Computed values

- HgZn4SeTe4 (R3m): TM (remark: doubtful: the gap is so narrow that the bands may be inverted) directionally averaged hole effective mass (harmonic mean) 0.135 m0
- intermetallic Hf2TaIr (P4/mmm, no. 123), (110) surface plane, 4.6 Å film: DFT-HSE06 (remark: doubtful: it includes the strain energy of another functional's geometry) E_surf 1.8 J/m^2
- intermetallic Nb2In5 (P4/mbm, no. 127), (100) surface plane, 10.0 Å film: r²SCAN+D3(BJ) electronic density of states near the Fermi level (within about 0.2 eV) 0.794 states/eV per atom
- GaTa2C MAX phase (P6_3/mmc, no. 194), phosphorus at the carbon position, 1 in 8: DFT-HSE06 electronic density of states near the Fermi level (within about 0.4 eV) 0.327 states/eV per atom
- intermetallic Hf3Ir2CuAl3 (P-62m, no. 189): v2-sregTM (remark: doubtful) electronic density of states near the Fermi level (within about 0.2 eV) 0.357 states/eV per atom
- Sc6GeSe2S3 (C2/m, no. 12), (010) surface plane, 5.6 Å film: DFT-PBEsol electronic density of states near the Fermi level (within about 0.2 eV) 0.428 states/eV per atom
- FeRhNi6 (P4/mmm), Ru substituting for Fe, 1 in 4: DFT-r2SCAN (remark: doubtful: it includes the strain energy of another functional's geometry) substitutional energy 0.9 eV
- intermetallic Rh5AgIn4 (P4/mmm, no. 123): PET-MAD-S 1.6 (machine-learned potential) bulk elastic modulus 147 GPa
- Sr2SnO4 (strontium tin oxide) (P4_2/ncm, no. 138), vanadium at the tin position, 1 in 4: PBEsol+SOC total spin magnetic moment of the cell 1.002 Bohr magnetons, maximum site-projected spin moment 0.925 Bohr magnetons, magnitude of the largest atomic orbital magnetic moment 0.055 Bohr magnetons
- Ti2Pt3 (Cmcm), (001) surface, 9.2 Å film: DFT-r2SCAN E_vac − E_F 4.6 eV
- V2Ti2O7 (vanadium titanium oxide) (P-1, no. 2), (010) surface plane, 10.0 Å film: r²SCAN+rVV10 (remark: doubtful: it includes the strain energy of another functional's geometry) E_surf 1.2 J/m^2
- Ba3Zr2TaO9 (barium zirconium tantalum oxide) (P-3m1, no. 164), hafnium at the zirconium position, 1 in 4: vdW-DF3-opt2 (remark: doubtful: it includes the strain energy of another functional's geometry) substitutional energy -0.3 eV
- intermetallic Y4Ag3Zn (P4/mmm, no. 123): DFT-HSE06 electronic density of states near the Fermi level (within about 0.4 eV) 0.573 states/eV per atom
- Sc2InAl3N6 (scandium indium aluminum nitride) (Pmm2, no. 25): DFT-PBEsol computed largest energy gap near the Fermi level 1.285 eV, computed highest occupied to lowest unoccupied eigenvalue gap 1.285 eV
- Cu3Au-type Ni3Pt, (311) surface plane, 6.5 Å film: PET-OMat-S (machine-learned potential) E_surf 2.2 J/m^2
- ordered Cd0.5Hg0.5S (Pmc2_1, no. 26): MS-PBEl computed largest energy gap near the Fermi level 0.608 eV, computed highest occupied to lowest unoccupied eigenvalue gap 0.608 eV